DFT results

According to DFT (PBEsol), GaAl4Zn3 [R-3m, no. 166] has a bulk modulus of 76 GPa.
According to EAM (force field), FeCoPt4Ni4 [P4mm] (remark: doubtful: it relaxed to a cell whose proportions differ from the given one's by over 8%) has a bulk modulus of 206 GPa.
At the HSE06 hybrid DFT level, Sn2IrCoMg2 [P-4m2, no. 115] shows a bulk modulus of 88 GPa.
At the DFT (PBEsol) level, ZrPdIn2 [Cmcm] shows a bulk modulus of 119 GPa.
According to EAM (force field), Fe2PtNi [I4/mmm] has a bulk modulus of 173 GPa.
At the DFT (PBEsol) level, In2GaTe3 [I4/mmm] shows a bulk modulus of 51 GPa.
According to MACE-MPA-0 (machine-learned potential), GaYSe2 [R3m, no. 160] has a bulk modulus of 31 GPa.
At the MACE-MPA-0 (machine-learned potential) level, Cs3RbAg2PAs [Pm] shows a bulk modulus of 17 GPa.
At the MACE-MPA-0 (machine-learned potential) level, PdAg2ScIn2 [I4/mmm, no. 139] (remark: doubtful: it relaxed to a cell whose proportions differ from the given one's by over 8%) shows a bulk modulus of 66 GPa.
According to PET-OMat-S (machine-learned potential), LaYAg2 [P4/mmm] has a bulk modulus of 56 GPa.
According to DFT (PBEsol), BiLaCs2Se4 [P2/m, no. 10] has a bulk modulus of 35 GPa.
According to DFT (PBEsol), BaIrAlO6 [P312] has a bulk modulus of 96 GPa.